Ag3Al4Cu (Pmmm) by PBEsol => reflectance at 589 nm 79.51 %, refractive index at 589 nm 1.343, extinction coefficient at 589 nm 4.554, extinction coefficient at 193 nm 1.772
CdPbSeTe (P4/nmm), at 3 GPa by r2SCAN (remark: doubtful) => reflectance at 589 nm 47.42 %, refractive index at 589 nm 4.232, extinction coefficient at 589 nm 2.195
B6Mn2Y (Immm) by TM (remark: doubtful) => reflectance at 589 nm 52.65 %, refractive index at 589 nm 2.577, extinction coefficient at 589 nm 2.996, refractive index at 193 nm 1.983, extinction coefficient at 193 nm 2.068
SnSi5C2 (Pmm2), +5.4% shear strain between [010] and [100] by SCAN+rVV10 => reflectance at 589 nm 59.63 %, refractive index at 589 nm 3.503, refractive index at 193 nm 1.035, extinction coefficient at 193 nm 2.641
GaP5 (Cc), at 6 GPa by SOGGA => reflectance at 589 nm 56.58 %, refractive index at 589 nm 4.890, extinction coefficient at 589 nm 3.217, refractive index at 193 nm 1.137, extinction coefficient at 193 nm 2.868
IrNb (P4/mmm), +2% [001] uniaxial strain by LDA => reflectance at 589 nm 60.56 %, refractive index at 589 nm 4.446, extinction coefficient at 589 nm 3.928, refractive index at 193 nm 1.164, extinction coefficient at 193 nm 2.612
1T-TiSe2 (P-3m1), +1.5% uniaxial strain along [1-100], other dimensions held by rev-vdW-DF2 => reflectance at 589 nm 29.79 %, refractive index at 589 nm 2.354, extinction coefficient at 589 nm 1.470, refractive index at 193 nm 0.889, extinction coefficient at 193 nm 1.332; vs observed: unstrained TiSe2 (P-3m1): refractive index = 5.92
AgS2Y (R3m) by HSE06+BSE => reflectance at 589 nm 22.52 %, refractive index at 589 nm 2.806
RhIn (C2/m) by WC => reflectance at 589 nm 50.83 %, refractive index at 589 nm 2.418, extinction coefficient at 589 nm 2.826, refractive index at 193 nm 1.656, extinction coefficient at 193 nm 2.190
HfNbPtS6 (P3m1) by r2SCAN => reflectance at 589 nm 36.31 %, refractive index at 589 nm 3.724, extinction coefficient at 589 nm 1.035, refractive index at 193 nm 2.214, extinction coefficient at 193 nm 1.801
2H-tungsten(IV) telluride, +0.75% [11-20] uniaxial strain by HSE06 => reflectance at 589 nm 40.45 %, refractive index at 589 nm 4.328, extinction coefficient at 589 nm 0.827, refractive index at 193 nm 1.572, extinction coefficient at 193 nm 2.523
ordered Cd0.25Hg0.75S0.25Te0.75 (Pmm2) by SOGGA => reflectance at 589 nm 37.14 %, refractive index at 589 nm 3.209, extinction coefficient at 589 nm 1.644, refractive index at 193 nm 1.417, extinction coefficient at 193 nm 2.123
CuV2Si2 (P4/mbm) by r2SCAN => reflectance at 589 nm 50.66 %, refractive index at 589 nm 2.996, refractive index at 193 nm 2.438, extinction coefficient at 193 nm 2.039
γ-tellurium(IV) oxide, uniaxial ε_[001] = +2%, ε⊥ = 0 by HSE06 => reflectance at 589 nm 11.51 %, refractive index at 589 nm 2.027, extinction coefficient at 589 nm 0.000, refractive index at 193 nm 2.178, extinction coefficient at 193 nm 0.937; vs observed: unstrained TeO2 (P41212): refractive index = 2.26 (at 633 nm)
AlHS2 (Pmn2_1) by r2SCAN+D3(BJ) (remark: doubtful) => reflectance at 589 nm 16.68 %, refractive index at 589 nm 2.381, extinction coefficient at 589 nm 0.000
BaSiO3 (P212121) by HSE06+BSE => reflectance at 589 nm 7.775 %, refractive index at 589 nm 1.773; vs observed: refractive index = 1.67
FeTi2Si2 (C2/m), -1% biaxial strain in the (001) plane by r2SCAN => reflectance at 589 nm 53.49 %, refractive index at 589 nm 3.275, extinction coefficient at 589 nm 3.145, refractive index at 193 nm 2.010, extinction coefficient at 193 nm 2.035
ordered Ta2Se0.25S0.75 (I4mm), at 3 GPa by r2SCAN+D3(BJ) => reflectance at 589 nm 53.93 %, refractive index at 589 nm 2.749, extinction coefficient at 589 nm 3.133, refractive index at 193 nm 2.165, extinction coefficient at 193 nm 2.624
S4Se4Sn3W (R3m) by r2SCAN => reflectance at 589 nm 34.15 %, refractive index at 589 nm 2.566, extinction coefficient at 589 nm 1.695, refractive index at 193 nm 2.179, extinction coefficient at 193 nm 2.367
BiO4Sc (Cmmm), (010) plane strained biaxially by +1%, remaining dimensions unchanged by PBEsol => reflectance at 589 nm 21.59 %, refractive index at 589 nm 2.616, extinction coefficient at 589 nm 0.519, refractive index at 193 nm 1.948, extinction coefficient at 193 nm 1.496
SnMoSe4 (Cm) by MVS => reflectance at 589 nm 40.08 %, refractive index at 589 nm 2.762, extinction coefficient at 589 nm 2.070, refractive index at 193 nm 1.981, extinction coefficient at 193 nm 2.415
Ag5HfMg4 (P4/mmm) by LAK => reflectance at 589 nm 50.53 %, refractive index at 589 nm 1.924, extinction coefficient at 589 nm 2.647, refractive index at 193 nm 0.873, extinction coefficient at 193 nm 1.474
MgIrSn2 (Cmcm) by PBEsol => reflectance at 589 nm 54.61 %, refractive index at 589 nm 3.603, extinction coefficient at 589 nm 3.251, refractive index at 193 nm 1.125, extinction coefficient at 193 nm 2.472
O6PtSnSr2 (Fm-3m) by PBEsol => reflectance at 589 nm 17.67 %, extinction coefficient at 589 nm 0.079, refractive index at 193 nm 2.026, extinction coefficient at 193 nm 0.880, lowest optical phonon at the zone centre (negative if imaginary) -228.1 cm⁻¹
TiMoNiRu5 (Pmm2) by r2SCAN => reflectance at 589 nm 70.00 %, refractive index at 193 nm 0.847
Zr2AuZn3 (R-3m) by r2SCAN => reflectance at 589 nm 53.46 %, refractive index at 589 nm 2.570, extinction coefficient at 589 nm 3.057, refractive index at 193 nm 1.282, extinction coefficient at 193 nm 2.826
H6MgPbSr (P3m1) by HSE06+BSE => reflectance at 589 nm 25.82 %, refractive index at 589 nm 3.066
ordered Sn0.25Ge0.75Te (Pmmm) by r2SCAN => reflectance at 589 nm 74.96 %, refractive index at 589 nm 3.207, extinction coefficient at 589 nm 5.790, refractive index at 193 nm 1.657, extinction coefficient at 193 nm 1.482
BiFeO4 (I4_1md) by PBEsol => reflectance at 589 nm 43.09 %, refractive index at 589 nm 3.499, extinction coefficient at 589 nm 2.086, refractive index at 193 nm 1.621, extinction coefficient at 193 nm 1.197
wurtzstannite copper zinc tin selenide by r2SCAN => reflectance at 589 nm 27.39 %, refractive index at 589 nm 2.979, extinction coefficient at 589 nm 0.761, refractive index at 193 nm 2.297, extinction coefficient at 193 nm 2.013
CuN2P (I-42d), -1.6% [001] uniaxial strain by HSE06+BSE => reflectance at 589 nm 17.16 %, refractive index at 589 nm 2.415
ordered Ba0.5Sr0.5O2 (C2/m) by TASK => reflectance at 589 nm 7.349 %, refractive index at 589 nm 1.744, extinction coefficient at 589 nm 0.000, refractive index at 193 nm 1.910, extinction coefficient at 193 nm 0.072